crystal & symmetry & system & functional & DOS within ~0.4 eV of E$_{F}$ [states/eV per atom] \\
\hline
A15 V$_{3}$Ni & - & vanadium-site lead, sublattice concentration 1/24 & DFT-PBEsol & 1.238 \\
Sr$_{2}$RuGa & R3m & - & DFT-HSE06 & 0.574 \\